Compound & Case & Functional & Remark & Result \\
\hline
amorphous InGaZnO4 of low density (5.24 g/cm³) & Zn atom (with a share of the trapped electrons; neighbours O at 1.92, 1.93 and 2.37 Å; nearest metal Ga at 2.41 Å; 1.9 Å from the defect) at an O vacancy (charge 0; the missing O was bonded to 2 Ga and 1 Zn; nearest metals Ga at 1.7 Å, Ga at 1.8 Å, Zn at 1.9 Å, Zn at 2.9 Å and Zn at 3.6 Å) & LAK ΔSCF on r2SCAN geometries & not checked against measurements; a learned potential made the glass & Zn 2p chemical shift in binding energy, referenced to the average of all Zn sites in the defect-free film -0.22 eV \\
wurtzite zinc monoxide & substitutional Mo impurity at the Zn site, charge +4, atom: Zn with 4 O at 1.90 to 2.37 Å, 3.3 Å from the defect & HSE06 ΔSCF on r2SCAN geometries & such values missed their lab check, which had only other elements & ΔBE(Zn 2p) vs. defect-free bulk 2.15 eV \\
amorphous In-Ga-Zn oxide (In:Ga:Zn = 1:1:2) & Zn atom (neighbours O at 1.95, 2.00 and 2.03 Å; H at 1.69 Å; nearest metal In at 2.85 Å; 1.69 Å from the defect) at interstitial H (charge -1; as H on metal; nearest metals Zn at 1.7 Å, In at 1.9 Å, Ga at 2.9 Å, Zn at 3.4 Å and Zn at 3.5 Å) & LAK ΔSCF on r2SCAN geometries & not checked against measurements; a learned potential made the glass; usually not the lowest form at this charge; without the cell's charged background, about 0.2 eV higher per unit of positive charge & Zn 2p chemical shift in binding energy, referenced to the average of all Zn sites in the defect-free film 0.36 eV \\
amorphous In-Ga-Zn oxide (In:Ga:Zn = 3:1:1) & Zn atom (with a share of the trapped electrons; neighbours O at 1.95, 1.99 and 2.11 Å; nearest metal Ga at 2.34 Å; 3.88 Å from the defect) at interstitial H (charge -1; as a hydroxyl; nearest metals Zn at 2.3 Å, Zn at 2.4 Å, Ga at 2.5 Å, Ga at 2.6 Å and In at 2.6 Å) & LAK ΔSCF on r2SCAN geometries & not checked against measurements; a learned potential made the glass; it may ionize in a larger cell; metals trap two of the electrons, and in HSE06 such forms are almost never as stable as charge +1; without the cell's charged background, about 0.2 eV higher per unit of positive charge & Zn 2p chemical shift in binding energy, referenced to the average of all Zn sites in the defect-free film -0.21 eV \\
a-Al2O3/a-InGaZn4O7 stack & Zn atom (bonded to 3 O at 1.84 to 1.95 Å; 1.8 Å from the defect's centre; 1.6 Å into the amorphous InGaZn4O7 from the interface) at an O vacancy with added 2 H (charge +4; 0.1 Å into the amorphous InGaZn4O7 from the interface) in a stack & HSE06 ΔSCF & atoms' shifts narrowly missed their lab check; one small model of the interface; includes a wider rearrangement of the stack; the passivant doesn't stay bonded at the defect & change in the same atom's Zn 2p binding energy on introducing the defect 2.00 eV \\
indium zinc oxide (amorphous, 1 In per 3 Zn) & Zn atom (with a share of the trapped electrons; neighbours O at 1.92 and 1.94 Å; nearest metal Zn at 2.39 Å; 1.74 Å from the defect) at an O vacancy holding one H (charge -1; as H on metal; the missing O was bonded to 1 In and 3 Zn; nearest metals Zn at 1.5 Å, Zn at 1.7 Å, Zn at 1.8 Å, Zn at 2.6 Å and Zn at 2.9 Å) & LAK ΔSCF on r2SCAN geometries & not checked against measurements; a learned potential made the glass; metals trap two of the electrons, and in HSE06 such forms are almost never as stable as charge +1; without the cell's charged background, about 0.2 eV higher per unit of positive charge & Zn 2p chemical shift in binding energy, referenced to the average of all Zn sites in the defect-free film 0.48 eV \\
indium zinc oxide (amorphous, 2 In per 1 Zn) & nearest metal to an H on metal at interstitial H (charge -1) & r2SCAN ΔSCF & not checked against measurements; a learned potential made the glass; without the cell's charged background, about 0.2 eV higher per unit of positive charge; most sites probably have a lower form & Zn 2p binding energy minus its mean value in the defect-free film (averaged over 4 Zn sites) -0.05 eV; minimum Zn 2p core-level binding-energy shift over 4 Zn sites (relative to the Zn mean in the defect-free film) -0.29 eV; E_b(Zn 2p, highest of 4 Zn sites) − E_b(Zn 2p, defect-free film mean) 0.16 eV \\
amorphous oxide with a metal composition of In:Ga:Zn = 1:1:4 & Zn atom (neighbours O at 2.07, 2.10, 2.13 and 2.27 Å; H at 1.67 Å; nearest metal In at 2.80 Å; 1.67 Å from the defect) at an O vacancy holding one H (charge -1; as H on metal; the missing O was bonded to 1 In and 3 Zn; nearest metals Ga at 1.5 Å, In at 1.8 Å, Zn at 2.5 Å, Zn at 2.6 Å and Zn at 3.3 Å) & LAK ΔSCF on r2SCAN geometries & not checked against measurements; a learned potential made the glass; metals trap two of the electrons, and in HSE06 such forms are almost never as stable as charge +1; without the cell's charged background, about 0.2 eV higher per unit of positive charge & Zn 2p chemical shift in binding energy, referenced to the average of all Zn sites in the defect-free film 0.38 eV \\